formula  space group  case  method  remark  WF [eV]
Hf2FeCu  Fm-3m  (110) surface, 6.7 Å film  DFT-r2SCAN  -  4.13
MgTiIrGa(110) surface  F-43m  6.6 Å thin film  GAM  -  3.90
MgZrZn2  Fm-3m  (110) surface, 16.1 Å film  DFT-PBEsol  -  4.32
RhAl3(11-20) surface  P63/mmc  8.5 Å thin film  MS0  -  4.51
MgAu2Sn(110) surface  Fm-3m  4.8 Å thin film  r2SCAN+SOC  -  4.22
La2YRhPd2Sn3  -  (010) surface slab, thickness ≈ 13 Å, indexed as {10-10} in the underlying hexagonal cell, Lu substituted for the outermost La  DFT-PBEsol  -  3.58
Rh3Sn4  C2/m  (100) surface, 12.5 Å film  DFT-PBEsol  -  4.31
antifluorite potassium hexabromoiridate(IV)  -  (111) facet, 11.7 Å thin film  DFT-PBEsol  -  5.80
VWSi4  P4/mmm  (110) surface, 9.0 Å film  DFT-r2SCAN  -  4.18
ZrAgAl(100) surface  I4mm  10.6 Å thin film  DFT-HSE06  -  3.75
Y5Zn(110) surface  P4/mmm  7.5 Å thin film  DFT-PBEsol  -  3.07
ZrPdIn2(110) surface  P4/mmm  4.5 Å thin film  HISS  -  4.25
AuSb(100) surface  Pnma  12.3 Å thin film  DFT-PBEsol  -  4.40
AuAg(001) surface  Pmma  15.0 Å thin film  DFT-HSE06  -  4.83
MoCr(110) surface  Pm-3m  6.3 Å thin film  DFT-HSE06  doubtful  4.75
BaAu(100) surface  Pnma  8.3 Å thin film  rMS-RPBEl  -  1.74
ZrSnSSe3  Pmn21  two-dimensional structure, 2-layer-thick film  rev-vdW-DF2  -  6.08
EuHg3(0001) surface  P63/mmc  7.6 Å thin film  DFT-PBEsol  not the ground state  3.76
Zr8CN2  C2/m  (001) surface, 4.9 Å film  SOGGA  -  3.83
Ba2CuO4(001) surface  I4/mmm  19.1 Å thin film  WC  -  3.00
iridium diboride (IrB2)  Pmmn  (100) facet, 4.7 Å thin film  DFT-HSE06  doubtful  5.86
RuIr4Co3(110) surface  P4/mmm  5.6 Å thin film  r2SCAN+rVV10  doubtful  5.11
TiTaMn(100) surface  I4mm  10.6 Å thin film  DFT-r2SCAN  -  3.76
YScCu(101) surface  P4/nmm  11.1 Å thin film  GAM  -  2.64
NbNiSi(100) surface  P4/nmm  5.3 Å thin film  DFT-HSE06  -  4.34
TaMn2S6  C2/m  two-dimensional structure, 2-layer-thick film  DFT (LDA)  -  5.76
ScBiSe(110) surface  P4/nmm  10.8 Å thin film  DFT-r2SCAN  -  3.63
Zr4N  Cmce  (110) surface, 5.6 Å film  MS-B86bl  -  3.18
MgEr2(001) surface  I4/mmm  6.6 Å thin film  DFT-PBEsol  -  2.90
TaTiSi2  -  (11-20) surface slab, roughly 7 Å in thickness, a {110} face of the cubic parent, outermost silicon substituted with carbon  r2SCAN+rVV10  -  4.77
Ta2Se  -  neutral Ta vacancy (14-fold site) in a sheet, 54-atom cell  DFT-PBEsol  -  3.81
Mg6PtAg2(10-10) surface  P-3m1  16.2 Å thin film  DFT-HSE06  doubtful: the cells may differ in a second way, such as a distortion that only some of them made, so their differences needn't come from the stated change  3.61